AgMg₂InTe₄ (space group I-42m, #121), Si at the In position (Si_In) / the study of a defect in HSE06 (with r2SCAN+rVV10's lattice and size correction) / E_C − E_D for Si (HSE06) 0.43 eV / HSE06 defect acceptor level above the VBM 1.94 eV / HSE06 ionization energy of the deepest defect level, measured from the nearer band edge 0.43 eV